DFT results

Task: estimate the PBEsol ΔSCF on r²SCAN+rVV10 geometries result for an O atom (in ClH2OSi; bonded to H and Si; donating an H bond to O) of the adsorbed product of the step O-SiHCl2* + H2O → O-SiHCl(OH)* + HCl (earlier: SiHCl3 binds at O-H and loses Cl as HCl) on a-InGaZnO4 (6.9 OH/nm²) (0.86 nm⁻² coverage) (remark: its lab check passed, but had no case like this; one small patch, and a learned potential made the glass; the surface is metastable, as it has a lower form; the product may have lower forms).
Answer: BE(O 1s) relative to E_vac of the surface prior to adsorption (single-line experimental calibration) 536.61 eV and ΔEB(O 1s) relative to the substrate line 1.96 eV

Q: What does rev-vdW-DF2 give for SiH2I on PF3-covered, Si-terminated NiSi2(111) (PF3 coverage 1.7 nm⁻²) (surface cell area 1.15 nm²) (remark: this method missed its lab check on clean surfaces; an adsorbed state may be short-lived)?
A: The formation energy relative to SiH4(g), HI(g) and H2(g) is -1.69 eV and the shift in adsorption energy vs. the clean surface (positive if weaker) is -0.13 eV.

Q: What does r²SCAN on HSE06 geometries give for the Mn_{Ga}–Va_{Ga} center in wurtzite GaN (charge +2, spin 5/2, about Cs symmetry, nucleus: N with 3 Ga at 1.93 Å, 3.89 Å from the atom with the most spin, mean of 2 alike) (remark: a state with opposed spins is lower; the ground state is unsure; in a test radical the isotropic part was over 25% off the all-electron value)?
A: The ¹⁴N isotropic hyperfine coupling constant is 12.1 MHz and the axial part b of the ¹⁴N hyperfine interaction (A∥ = a_iso + 2b) is 7.73 MHz.

Task: estimate the HISS result for the Al_{Hf}–Va_{O} center in monoclinic HfO2 (P2_1/c) (4-fold Hf-coordinated O site, mean distance 2.20 Å, total magnetic moment 0 μB for q = -1 and 1 μB for q = -2) (remark: the pair isn't bound at some charges; this method missed its lab check).
Answer: (−1/−2) defect level above the top of the valence band 6.37 eV and (−1/−2) defect level below the bottom of the conduction band 0.21 eV

Q: What does r²SCAN with a full core hole give for an O atom (neighbours Ga at 1.83 Å (which has 4 O), Ga at 1.89 Å (4 O), Zn at 2.02 Å (4 O)) in amorphous Ga-Zn oxide (Ga:Zn = 2:1) (defect-free, quenched sample 1, 1 eV broadening, energy scale calibrated to ZnO's measured peak) (remark: such values missed their lab check; a learned potential made the glass)?
A: The X-ray absorption onset E_onset at the O K edge (0.25 Mb criterion) is 532.47 eV, the absorption-weighted mean photon energy ⟨E⟩ at the O K edge from 528 to 548 eV is 538.74 eV, the O K-edge XANES peak energy (peak 1 of 3) is 534.0 eV, the position of the 2nd of 3 oxygen K-edge absorption peaks is 542.6 eV and the O K-edge absorption peak energy (3rd of 3 peaks) is 546.8 eV.

Q: What does r²SCAN on HSE06 geometries give for the Va_{Ga}–H_{i} center in zinc-blende GaP (charge 0, spin 1, about C3v symmetry, nucleus: Ga with 4 P at 2.36 Å, 4.6 Å from the atom with the most spin, mean of 3 alike) (remark: the isotropic part lacks core polarization; in a test radical the isotropic part was over 25% off the all-electron value)?
A: The gallium-69 contact hyperfine constant is -5.94 MHz and the ⁶⁹Ga anisotropic hyperfine parameter b (A∥ = a + 2b) is -0.20 MHz.

Q: What does LAK on r²SCAN geometries give for a Ga atom (bonded to 4 O; 3.61 Å from the defect) at interstitial H (charge -1; as H on metal; nearest metals Ga at 1.8 Å, In at 2.0 Å, In at 2.1 Å, Ga at 3.0 Å and Ga at 3.6 Å) in amorphous oxide of In and Ga in the atomic ratio 1:2 (remark: such values missed their lab check; a learned potential made the glass; usually not the lowest form at this charge)?
A: The NQCC C_Q for Ga-71 is -15.9 MHz.

Q: What does rev-vdW-DF2//r²SCAN+rVV10 give for the reaction BH2* → BH* + H* (decomposition of an adsorbed fragment; the group's H moves to a surface C atom that is bonded to its site) at the two atoms of one dimer (C-BH2 and bare C) on diamond(001)-2×1 with H on all other surface sites (1.01 nm² surface cell) (remark: not checked against measurements; other bonds change too; the surface rearranged as it relaxed)?
A: The E_rxn is 0.41 eV.

Task: estimate the DFT (r2SCAN) result for osmium impurity atoms dissolved in W (Im-3m) (remark: this method missed its lab check on differences between solutes).
Answer: equilibrium activation energy for diffusion by the vacancy mechanism, relative to its most stable site 4.85 eV

Q: What does PBE0-D3(BJ)/SMD//B3LYP-D4 give for the breaking of the Al-As bond in a cluster model of AlAs, Al(OH)2(H2O)-AsH2, on reaction with HBr in the aqueous phase (direct mechanism with no adduct intermediate, 3 additional explicit waters, preformed etchant complex at 1 mol/L) (remark: this method missed its lab check; the change with temperature is unreliable; the metal has fewer neighbors than in many solids, so may react far more easily than its film; the metal may hold too few waters; ωB97M-V's barriers on metals are below measured ones)?
A: The log10 of the pseudo-first-order Eyring rate constant per bond in s⁻¹ at 80 °C and 1 mol/L preassociated etchant is 7.6.

Task: estimate the DFT (r2SCAN) result for a Ga atom (bonded to 4 O; 3.29 Å from the defect) at an O vacancy with one H 2.6 Å away (charge -1; as H on metal; the missing O was bonded to 4 Ga; the metals nearest to the vacant site are Ga at 1.5 Å, Ga at 1.8 Å, Ga at 2.3 Å, Ga at 2.3 Å and Ga at 3.3 Å) in glassy Ga2O3 (remark: not checked against measurements; a learned potential made the glass; metals trap two of the electrons; without the cell's charged background, about 0.2 eV higher per unit of positive charge; with the core hole its sign may differ).
Answer: initial-state gallium 1s core-electron binding energy minus its mean value in the film without defects -0.11 eV and Ga 1s binding energy shift without final-state effects, relative to the same atom in the absence of the defect -0.18 eV

Q: What does r²SCAN+rVV10 give for a single Al adatom at a close-packed step of Au(100)?
A: The distance to the nearest Au atom at the step's foot is 2.51 Å, the Bader net atomic charge at the bottom of the step is 1.72 e and the magnitude of the Hirshfeld spin moment at the step's foot is 0.00 μB.

Task: estimate the r²SCAN on HSE06 geometries result for the As_{Ge}–Va_{O} center in rutile GeO2 (P4_2/mnm) (charge 0, spin 1/2, about Cs symmetry, nucleus: Ge with 5 O at 1.87 to 1.96 Å, with the most spin) (remark: this charge is never the stable one; the isotropic part lacks core polarization).
Answer: isotropic ⁷³Ge hyperfine constant -686 MHz and uniaxial part (A∥ − A_iso)/2 of the Ge-73 hyperfine tensor -12.4 MHz

Q: What does optB88-vdW//rev-vdW-DF2 give for the reaction Rh(MeCp)(chd)* → Rh(cyclo[CH2CHCHCHCHCH])(MeCp)* + H* on Rh(111) precovered with 7.6 O per nm² (1.57 nm² cell, chd: 1,3-cyclohexadiene) (remark: the same calculation in rev-vdW-DF2 missed its lab check on clean surfaces' barriers; includes a transfer of charge that depends on the cell, and is probably overstated; the layer has a lower arrangement that the search missed; the layer rearranges into a higher form than its reference, and a lower one may exist; the search may have missed a lower arrangement of the layer)?
A: The activation energy (Ea) relative to the adsorbed reactant state is 0.72 eV.

Q: What does rev-vdW-DF2 give for the reaction SiCl4* → SiCl3* + Cl* on Si-terminated IrSi(011) (axes b < a < c) precovered with 3.8 PF3 per nm² (surface cell area 1.57 nm²)?
A: The d(Cl–Si) at the transition state for the bond being cleaved is 2.35 Å, the ν_imag of the transition state (magnitude, slab frozen) is 147 1/cm, the net Bader charge of the adsorbate at the transition state is -0.27 e and the E_ZPE(TS) − E_ZPE(IS) is -0.02 eV.

Q: What does DFT (r2SCAN) give for Sb substituted at the Mo position in non-crystalline Mo2C (unweighted average over sites) (remark: not checked against measurements; a learned potential made the glass; only 2 sites gave a value; sites were chosen for an easy hop of the host's atom)?
A: The vacancy exchange barrier with a neighboring Mo vacancy is 0.64 eV.

Q: What does hybrid DFT (HSE06) give for the Cr_{In} defect in bixbyite In2O3 (charge +2, spin 1/2, on the In site with 6 O at a mean 2.19 Å, about C2 symmetry, nucleus: O with 1 Cr at 1.82 Å and 3 In at 2.32 to 2.36 Å, 1.82 Å from the atom with the most spin, mean of 2 alike)?
A: The isotropic hyperfine interaction with the oxygen-17 nucleus is -0.10 MHz, the electron–nuclear dipolar coupling constant T for ¹⁷O (A∥ = A_iso + 2T) is -8.94 MHz, the N↑ − N↓ in the atom's Voronoi cell is 0.015 electrons and the p contribution to the site's PAW-sphere spin magnetisation is 0.003 electrons.

Q: What does hybrid DFT (HSE06) give for the Ga_{Si}–Na_{i} center in low quartz (SiO2) (charge +1, spin 1/2, about C1 symmetry, nucleus: Ga with 4 O at 1.75 to 1.97 Å, part of the defect, 1.97 Å from the atom with the most spin) (remark: HSE06, which gave the structure, may spread the hole too far; the isotropic part lacks core polarization)?
A: The gallium-69 contact hyperfine constant is -60.8 MHz and the ⁶⁹Ga anisotropic hyperfine parameter b (A∥ = a + 2b) is -1.40 MHz.

Task: estimate the r²SCAN on HSE06 geometries result for the Mn_{Sn} defect in rutile SnO2 (charge -1, spin 2, about C2h symmetry, nucleus: O with 2 Sn at 2.00 to 2.01 Å and 1 Mn at 2.12 Å, 2.12 Å from the atom with the most spin, mean of 2 alike).
Answer: oxygen-17 quadrupole coupling constant (QCC) 5.59 MHz and N↑ − N↓ in the atom's Voronoi cell 0.059 electrons

Task: estimate the hybrid DFT (HSE06) result for the Ir_{Al} defect in 2H-AlN (charge -1, spin 3/2, about C3v symmetry, nucleus: Al with 4 N at 1.85 to 1.90 Å, 3.2 Å from the atom with the most spin, mean of 3 alike) (remark: the isotropic part lacks core polarization).
Answer: smallest-magnitude principal value of the ²⁷Al hyperfine tensor 1.34 MHz, ²⁷Al principal hyperfine constant Aii (middle in magnitude) 2.07 MHz and largest-magnitude principal value of the ²⁷Al hyperfine tensor 3.06 MHz

Task: estimate the r²SCAN ΔSCF on HSE06 geometries result for an added N atom (bonded to 3 C at 1.57 to 1.58 Å; 1.1 Å into the 4H-SiC from the interface at the Si face (0001) of 4H-SiC) at a Si dangling bond (backed by three C) with N in place of the Si (charge 0; 1.1 Å into the 4H-SiC from the interface at the Si face (0001) of 4H-SiC) in a stack of SiO2/4H-SiC structure with polar interfaces (remark: atoms' shifts narrowly missed their lab check; one small model of the interface).
Answer: N 1s BE (vs. 4H-SiC VBM, calibrated to one measured line) 397.91 eV

Task: estimate the LAK on r²SCAN geometries result for GaSb (F-43m) at a substitutional Si doping level of 5.5×10²⁰ cm⁻³ (Ga-site dopant fraction x = 3.12%) (periodically arranged neutral impurities, cell dimensions from r2SCAN+rVV10 for the undoped crystal, no spin-orbit interaction) (remark: not checked against measurements).
Answer: energy shift on doping of the lowest component of the split conduction band minimum -0.180 eV, spectral weight of the lowest level of the split conduction band edge 55 %, doping-induced shift of the second-lowest level of the split conduction band edge 0.036 eV and spectral weight carried by the second-lowest level arising from the conduction-band-edge splitting 42 %

Q: What does DFT (r2SCAN) give for a Ga atom (bonded to 4 O; 2.30 Å from the defect) at an O vacancy with one H 3.7 Å away (charge -1; as H on metal; the missing O was bonded to 2 Ga and 1 Zn; the metals nearest to the vacant site are Zn at 1.4 Å, In at 1.9 Å, Zn at 2.3 Å, Ga at 3.0 Å and Zn at 3.3 Å) in amorphous 1:1:2 indium-gallium-zinc oxide (remark: not checked against measurements; a learned potential made the glass; metals trap two of the electrons, and in HSE06 such forms are almost never as stable as charge +1; without the cell's charged background, about 0.2 eV higher per unit of positive charge; with the core hole its sign may differ)?
A: The initial-state gallium 1s core-electron binding energy minus its mean value in the film without defects is -0.09 eV and the Ga 1s binding energy shift without final-state effects, relative to the same atom in the absence of the defect is 0.17 eV.

Q: What does DFT (r2SCAN) give for an In atom (with a share of the trapped electrons; neighbours O at 2.11, 2.17, 2.40 and 2.42 Å; nearest metal Zn at 2.57 Å; 2.39 Å from the defect) at an O vacancy holding one H (charge -1; as H on metal; the missing O was bonded to 2 In and 2 Zn; nearest metals Zn at 1.7 Å, Zn at 1.9 Å, In at 2.4 Å, Zn at 2.5 Å and Ga at 3.2 Å) in amorphous 3:1:1 indium-gallium-zinc oxide (remark: a learned potential made the glass; it may ionize in a larger cell; metals trap two of the electrons, and in HSE06 such forms are almost never as stable as charge +1; includes a lasting rearrangement of the glass)?
A: The s-electron gain inside the atomic sphere vs. the same atom with no defect is 0.22.